According to ωB97X-D3(BJ), the homogeneous gas-phase protolytic reaction between Ti(CH3O)3Cl and CH3OH producing Ti(CH3O)4 and HCl has a d(Ti–O) of the new bond in the first product of 1.80 Å, a Mayer's bond order for the new titanium-oxygen bond in the first-listed product of 0.97, a Hirshfeld partial charge on the Ti atom of the first product of 0.67 e, a length of the newly formed H–Cl bond in the second product of 1.28 Å and a H-Cl Mayer BO (bond formed, product 2) of 0.99.

According to B3LYP-D4/C-PCM, the TS3 structure on the aqueous-phase pathway for Ti–O scission of Ti(OH)3-OTi(OH)3 (a molecular model of TiO2) by the HF2⁻ anion (no further explicit waters, etchant at 1 mol/L, a path on which the metal first binds the new group; at this point: Ti-O breaks) has an internuclear distance of the scissile Ti–O bond to the leaving group of 2.820 Å and an unsigned wavenumber of the imaginary mode of 77 cm-1.